DFT results

Formula & Case & Method & Remark & Result \\
\hline
PH$_3$ adsorption on AlN(0001) covered by OH on 0.75 and H$_2$O on 0.25 of the top Al atoms & molecular adsorbate, areal density 1.00 nm⁻² & RPBE-D3//r2SCAN+rVV10 & not checked against measurements; the slab has an unscreened polarization field; the surface is metastable, as it has a lower form & adsorption energy (negative if bound) -0.20 eV \\
gas-phase ion-pair formation e⁻ + Rh(CO)(NH3) → Rh(NH3)⁻ (as loosely held pieces) + CO⁺ + e⁻ & - & ωB97M-V//ωB97X-D3(BJ) & not checked against measurements & thermochemical threshold energy at 0 K 16.39 eV \\